{"formula": "Ca3NBr3", "sg": "P2_1/m", "case": "(10-2) face", "xc": "r²SCAN", "surface energy [J/m²]": 0.21}
{"formula": "InZn2PN4", "sg": "Pmn2_1", "xc": "a calculation of effective masses (r2SCAN on HSE06's structure, without spin-orbit coupling)", "holes' distance to the next band at their edge [eV]": 0.36}
{"formula": "NdHf2F11", "sg": "Ibam", "xc": "r²SCAN", "remark": "4f moments left out", "net moment [μB per atom]": 0.00}
{"formula": "CuLaSe2", "sg": "P2_1/c", "xc": "r²SCAN", "net moment [μB per atom]": 0.00}
{"formula": "MnP-type iron arsenide", "sg": "Pnma", "xc": "r2SCAN+rVV10", "largest atomic moment [μB]": 1.94, "magnetisation [T]": 0.00, "size of the spin polarisation at Fermi level [%]": 0.00, "lead of parallel spins over the best other order [meV per magnetic atom]": -153, "lab value": "ordered moment 0.5 μB (MnP type, for Fe, double-helical magnetic order)"}
{"formula": "ZnSnC8O8N12H20Cl4", "sg": "P-1", "xc": "G₀W₀@r2SCAN, before the exciton", "calculated band gap by G0W0, before the exciton [eV]": 6.25}
{"formula": "CrP3O9", "sg": "P-6c2", "xc": "r2SCAN+U", "largest atomic moment [μB]": 2.43, "magnetisation [T]": 0.00, "lead of parallel spins over the best other order [meV per magnetic atom]": -4}
{"formula": "HfMnFe4", "sg": "F-43m", "case": "(100) surface", "xc": "r²SCAN", "surface energy [J/m²]": 2.35}